First-principles data

## C2H6Zn (P2_1/c, No. 14), under an applied pressure of 2 GPa
HSE06+D3 results
calculated band gap: 5.4 eV

## intermetallic TaCu4Al3 (P4/mmm, No. 123)
HSE06 results
remark: without LO-TO splitting
maximum zone-center phonon frequency (no LO-TO splitting): 298 cm^-1

## intermetallic TiAl5TaMn2 (Cm, No. 8)
r²SCAN results
calculated band gap: 0.0 eV

## Y3NiLiCuAl3 (P-62c, No. 190), +2.4% (0001) biaxial strain, out-of-plane dimension fixed
AM05 results
average DOS within approximately ±0.4 eV of the Fermi level: 0.808 states/eV per atom

## magnesium scandium tin nitride (MgSc2SnN4) (Pmm2, No. 25)
r2SCAN0 results
calculated band gap: 2.8 eV

## Zr3Co2Cu (P4/mmm)
MACE-MPA-0 (machine-learned potential) results
polycrystalline shear modulus in the Voigt-Reuss-Hill approximation: 27.29 GPa
VRH-averaged elastic modulus E: 76.07 GPa
elastic stiffness c11: 153.2 GPa
elastic stiffness c12: 98.67 GPa
elastic stiffness c13: 101.6 GPa
elastic stiffness c33: 166.6 GPa

## barium lanthanum oxide (BaLa2O4) (Cmcm, No. 63), -0.75% uniaxial deformation along [100]
r²SCAN results
conduction-band effective mass: 0.73 m₀

## Y6As2Sb3Bi (C2/m), -0.5% biaxial strain in the (001) plane
PET-OMAD-S (machine-learned potential) results
V/N: 27 Å³/atom

## intermetallic Ru6CoCu (Pm-3, No. 200)
r²SCAN results
V/N: 13 Å³/atom

## titanium niobium vanadium oxide (Ti2NbVO8) (P2/m, No. 10)
HSE06 results
largest single-site spin moment (m_max): 1.780 Bohr magnetons

## niobium vanadium oxide (NbVO5) (P4/nmm, No. 129), +1% uniaxial deformation along [001]
GW (G₀W₀@r2SCAN) results
calculated band gap: 3.2 eV

## Ti3STe5 (P3m1, No. 156), at the lattice parameters of Hf3STe5
v2-sregTM results
average DOS within approximately ±0.2 eV of the Fermi level: 0.498 states/eV per atom

## PtAgCuAl (Pmmm)
PET-MAD-S 1.6 (machine-learned potential) results
V/N: 14 Å³/atom

## ordered Fe7Al0.5Ga0.5 (Cmmm, No. 65)
PBEsol results
bulk modulus B: 185 GPa

## scandium titanium bismuth antimonide (Sc2Ti2BiSb) (Cmcm, No. 63)
r²SCAN results
calculated band gap: 0.0 eV

## yttrium bismuth oxide (Y2BiO2) (I4/mmm, No. 139), +1.2% uniaxial deformation along [100]
LDA results
V/N: 19 Å³/atom

## lanthanum manganese titanium germanide (LaMnTiGe2) (I-4m2, No. 119)
PBEsol results
a: 4.068 Å
lattice parameter c: 11.33 Å
theoretical density: 6.855 g/cc
mean nearest-neighbour distance: 2.661 Å

## intermetallic Ti8Ru3Ag (P4/mmm, No. 123)
HSE12s results
average DOS within approximately ±0.4 eV of the Fermi level: 0.632 states/eV per atom

## silver carbide (Ag3C) (P6_322, No. 182)
r²SCAN results
theoretical density: 8.943 g/cc
mean nearest-neighbour distance: 2.198 Å
a: 5.241 Å
lattice parameter c: 5.240 Å
mean Ag-site bond distance (CN = 2): 2.198 Å

## Ca2SnO4 (I4/mmm)
DD-RSH-CAM results
calculated lowest direct bandgap: 6.366 eV
measured: Ca2SnO4 (Pbam): band gap 5.05 eV

## intermetallic WCr10 (C2/m, No. 12)
r²SCAN results
V/N: 12 Å³/atom

## Cd3SnSeTe3 (R3m), on the lattice of Mg3SnSeTe3
HSE06 results
calculated band gap: 0.0 eV

## Cu2ZnSiS4 (Ama2, No. 40)
r²SCAN results
theoretical density: 4.041 g/cc
mean nearest-neighbour distance: 2.198 Å
a: 7.446 Å
unit-cell parameter b: 7.442 Å
lattice parameter c: 10.35 Å
mean Si-site bond distance (CN = 4): 2.151 Å
measured: Cu2ZnSiS4 (α, orthorhombic): density 3.94 g/cm³ (experimental density)

## ordered Sn0.25Ge0.125Si0.625 (Cmm2, No. 35)
SevenNet-0 (machine-learned potential) results
lowest optical-branch frequency at the BZ center (negative for an imaginary mode): 81.07 cm^-1